According to harmonic transition-state theory on r²SCAN+rVV10//rev-vdW-DF2, the surface step Rh(CH2CHCH2)(CO)2(ads) → Rh(CH2CHCH2)(CO)(ads) + CO(ads) on Al/Rh-terminated RhAl(110) with a preadsorbed CH3CH(CH2)CH3 coverage of 2.0 nm⁻² (1.01 nm² of surface per periodic cell) (remark: the same calculation in rev-vdW-DF2 missed its lab check on clean surfaces' barriers; the layer rearranges into a higher form than its reference, and a lower one may exist; may be too fast, as any rise to the separated fragments isn't counted) has a log₁₀ of the forward rate constant kf (s⁻¹) at 200 °C of 9.4, a log₁₀ of the forward rate constant kf (s⁻¹) at 300 °C of 10.2, a log₁₀ of the forward rate constant kf (s⁻¹) at 400 °C of 10.7 and a decadic logarithm of the reactive sticking coefficient at 300 °C in the absence of blocking by the layer of 0.0.